r²SCAN+rVV10 predicts that the etch step (*Ge)(*GeH)GeF2 + F2(g) → (*Ge)GeF3 + *GeHF (F2 breaking the Ge-Ge chain bond; once the site has reacted with 1 HF) on Ge(110), with one H on each top Ge atom (1.36 nm² cell) (remark: this method missed its lab check on barriers; a lower path may exist; no saddle was found) has an activation barrier (from the start of the path) of 0.00 eV.
rev-vdW-DF2//r²SCAN+rVV10 gives the reaction O-H* + CoCp2 → O-Co(C5H5)* + CpH (CoCp2 = bis(cyclopentadienyl)cobalt) on amorphous SiO2 with 4.1 OH per 100 Å² of surface (1.45 nm² cell) (remark: r2SCAN+rVV10 missed its lab check on barriers; a spin crossing wasn't calculated; one patch of a glass that a learned potential made; other bonds change too; the slab has a lower form) an activation barrier (from the adsorbed state) of 0.77 eV and a transition-state energy (relative to the separated reactants) of -0.05 eV.
ωB97M-V//r²SCAN+rVV10 gives the etch step (*Ge)2SiF2 + HF(g) → (*Ge)SiF3 + *GeH (HF breaking the Si-Ge back bond; once the site has reacted with 1 HF) on Si0.5Ge0.5(100)-(2×1), with one H on each dimer atom (at a site where one Si atom starts bonded to F at 1.60, F at 1.60, Ge at 2.37, Ge at 2.37 Å, 1.22 nm² cell) (remark: r2SCAN+rVV10 missed its lab check on barriers; a lower path may exist; one random arrangement of the alloy) an activation barrier (from the adsorbed state) of 1.67 eV, a transition-state energy (relative to the separated reactants) of 1.39 eV and a reverse barrier of 2.54 eV.
optB88-vdW//r²SCAN+rVV10 predicts that the reaction PH3 → PH2* + H* (opening one of the surface's Si-Si bonds) on Si(100) (2×1) reconstructed surface with every dimer atom capped by one Cl (1.18 nm² cell) (remark: r2SCAN+rVV10 missed its lab check on barriers) has an activation barrier (from the adsorbed state) of 1.78 eV and a transition-state energy (relative to the separated reactants) of 1.59 eV.
r²SCAN+rVV10 predicts that the etch step CH3F(g) → CH3 (on 1 O) + F (on 1 Al) (CH3F breaking its C-F bond) on bare α-Al2O3(0001) (1.37 nm² cell) (remark: not checked against measurements) has an activation barrier (from the adsorbed state) of 1.19 eV, a transition-state energy (relative to the separated reactants) of 0.12 eV and a reverse barrier of 2.05 eV.
rev-vdW-DF2//r²SCAN+rVV10 gives the reaction O-SiH2(NHtBu)* + H2O → O-SiH2(OH)* + tBuNH2 (co-reactant's ligand exchange; following O-H* + SiH2(NHtBu)2 → O-SiH2(NHtBu)* + tBuNH2; the grafted Si is bonded to one O of the surface) on amorphous InGaZnO4 with 6.9×10¹⁴ OH/cm² (1.16 nm² cell) (remark: r2SCAN+rVV10 missed its lab check on barriers; one patch of a glass that a learned potential made) an activation barrier (from the adsorbed state) of 0.41 eV, a transition-state energy (relative to the separated reactants) of -0.19 eV, a reverse barrier (from the adsorbed products) of 0.62 eV and an overall barrier (largest rise from any state to a later one, desorption included) of 0.48 eV.
optB88-vdW//r²SCAN+rVV10 predicts that the reaction C2H2N3* + H* → triazole at a full inhibitor layer of 1,2,4-triazole (bound by triazole + NH2* → C2H2N3* + NH3; 3.4 per nm²) on amorphous Si3N4 with 4.3 NH2 and 4.3 NH per nm² (1.16 nm² cell) (remark: r2SCAN+rVV10 missed its lab check on layers' densities and losses; a higher saddle may lie on the way; its edge-sharing tetrahedra may be unusually reactive; one patch of a glass that a learned potential made; the slab has a lower form) has an activation barrier of 1.72 eV.
r²SCAN+rVV10 predicts that the reaction H(g) + F* → HF(g) (abstraction by a radical) at a surface C atom at a step's edge on H-precovered 4H-SiC(0001) surface with bilayer steps, bare only where the reaction needs open sites (a neighbouring C bears H, 2.62 nm² cell) (remark: this method missed its lab check on barriers; a barrierless path may exist) has an activation barrier (from the adsorbed state) of 0.50 eV, a transition-state energy (relative to the separated reactants) of 0.43 eV, a reverse barrier (from the adsorbed products) of 2.49 eV and an overall barrier (largest rise from any state to a later one, desorption included) of 0.50 eV.
r²SCAN+rVV10 gives the reaction N (adatom) + Si (top layer) → N (top layer) + Si (adatom) (an adatom's exchange into the top layer) on clean Si(001)-2×1 with +3.0% in-plane biaxial strain (2.51 nm² cell) (remark: not checked against measurements; a bare dimer is flat rather than buckled in some state; its electronic state is in doubt; on this stretched face a flat dimer may be lower) an activation barrier of 1.26 eV and a reverse barrier (from an intermediate) of 0.90 eV.
rev-vdW-DF2//r²SCAN+rVV10 gives the reaction EtSH → C2H5S* + H* (by C-H scission; EtSH = ethanethiol) on pristine Mo(110) (1.12 nm² cell) (remark: r2SCAN+rVV10 missed its lab check on barriers) an activation barrier (from the adsorbed state) of 0.67 eV and a transition-state energy (relative to the separated reactants) of -1.06 eV.
rev-vdW-DF2//r²SCAN+rVV10 gives the reaction C2H3O2* + H2O → AcOH + OH* at a full inhibitor layer of acetic acid (bound by AcOH → C2H3O2* + ½ H2; 6.7 per nm²) on bare Cu(111) (1.48 nm² cell) (remark: r2SCAN+rVV10 missed its lab check on layers' densities and losses; includes a rearrangement of the surface; other bonds change too) an activation barrier (from the adsorbed state) of 0.42 eV.
ωB97M-V//r²SCAN+rVV10 gives the ligand transfer F* + Si(CH3)4 → CH3* + SiF(CH3)3, which hands CH3 to a top Ca atom (originally bonded to 7 F) on CaF2(111) (1.52 nm² cell) (remark: r2SCAN+rVV10 missed its lab check on barriers; a lower path may exist) an activation barrier (from the adsorbed state) of 2.56 eV, a transition-state energy (relative to the separated reactants) of 2.23 eV, a reverse barrier (from the adsorbed products) of 1.22 eV and an overall barrier (largest rise from any state to a later one, desorption included) of 2.56 eV.
RPBE//r²SCAN+rVV10 gives the reaction BH3 → BH2* + H* (dissociative adsorption) on bare TiN(100) surface (1.16 nm² cell) (remark: r2SCAN+rVV10 missed its lab check on barriers; its electronic state is in doubt) an activation barrier (from the adsorbed state) of 1.61 eV.
r²SCAN+rVV10 gives the etch step *W + *Cl → WCl(g) (the W is an adatom, and takes Cl from the terrace) on W(110) with a terrace Cl density of 0.9 per nm² (1.13 nm² cell) (remark: not checked against measurements; a higher saddle may lie on the way) an activation barrier of 0.61 eV and a reverse barrier (from the adsorbed products) of 0.24 eV.
ωB97M-V//r²SCAN+rVV10 predicts that the reaction Mg(C5H5)2(g) → MgC5H5* + C5H5* (dissociative adsorption; MgC5H5 goes to the N atom and C5H5 to the Ga atom) at two top atoms that surface each other across a trough (bare Ga and bare N) on bare GaN(10-10) surface (1.32 nm² cell) (remark: r2SCAN+rVV10 missed its lab check on barriers; a higher saddle may lie on the way; a lower path may exist; crowded by its periodic images; the saddle covers only a later part of the step) has an activation barrier (from the start of the path) of 0.36 eV, a transition-state energy (relative to the separated reactants) of -2.40 eV and a reverse barrier of 0.16 eV.